PET-MAD-S 1.6+D3(BJ) (machine-learned potential) gives cubic lithium antimonide a formation energy of -0.8 eV/atom.
LDA predicts that VRuNiAu (space group Pmmm) (remark: doubtful: it includes the strain energy of another functional's geometry) has a formation energy of 0.0 eV/atom.
MACE-MPA-0 (machine-learned potential) predicts that MgLaCuGa₂ (space group I-4m2) has a formation energy of -0.4 eV/atom.
PET-OMat-S (machine-learned potential) predicts that Ti2AuAg3 (space group P4mm) has a formation energy of -0.1 eV/atom.
PET-OMat-S (machine-learned potential) predicts that LaMoN₃ (space group Ama2) has a formation energy of -1.0 eV/atom.
HSE06 predicts that GaP₃ (space group R-3m) (remark: doubtful: it includes the strain energy of another functional's geometry) has a formation energy of -0.1 eV/atom.
r2SCAN+rVV10 predicts that Ta₃TiW₂C₃ (space group P3m1) has a formation energy of -0.5 eV/atom.
PET-MAD-S 1.6 (machine-learned potential) gives Ac₂NTeI (space group C2/m) a formation energy of -1.7 eV/atom.
LDA predicts that Zr₂CoAl₈ (space group P4/mmm) has a formation energy of -0.5 eV/atom.
r2SCAN predicts that V3CoIr2 (space group C2/m) has a formation energy of -0.4 eV/atom.
optB86b-vdW gives HfSn3S8 (space group R-3m) (remark: doubtful: it includes the strain energy of another functional's geometry) a formation energy of -0.8 eV/atom.
r2SCAN predicts that CaHgNi4 (space group F-43m) (remark: doubtful: the cells may be in different spin or electronic states, so their differences needn't come from the stated change) has a formation energy of -0.1 eV/atom.
HSE06 gives In₂Ga₄AsP₃Bi₂ (space group C2) a formation energy of -0.2 eV/atom.
MACE-MPA-0 (machine-learned potential) predicts that Ba₄SiGe₃O₁₂ (space group P1) has a formation energy of -2.6 eV/atom.
AM05 gives TiPdPtIn (space group F-43m) a formation energy of -0.7 eV/atom.
HSE06 predicts that Ir₂Al₂Ge (space group P-3m1) has a formation energy of -0.7 eV/atom.